DFT results

When Co1 Cu1 Ni1 Sn1 (Pmmm) is calculated with RPA@PBEsol (remark: doubtful: it includes the strain energy of another functional's geometry), the energy of mixing ΔE$_{mix}$ (reference states: Ni$_{2}$CuSn and Co$_{2}$CuSn, both in space group P4/mmm) is 4.170 meV atom⁻¹.